- ScAl(BO₃)₂ in R3̄: r2SCAN formation energy per atom -3.1 eV per atom
- Ag3Sn2Ge3As6 in I-43m: r2SCAN formation energy per atom -0.1 eV per atom